1. Si(100)-(2×1):H with one H per dimer atom, reaction Si-H* + HfCp2Cl2 → Si-Hf(C5H5)Cl2* + CpH (HfCp2Cl2 = dichlorobis(cyclopentadienyl)hafnium), 1.18 nm² surface unit cell: r²SCAN+rVV10 (remark: not checked against measurements) reaction energy before product desorption, relative to the separated reactants 0.87 eV, overall reaction energy, separated reactants to separated products 0.96 eV, desorption energy of the gaseous by-product 0.08 eV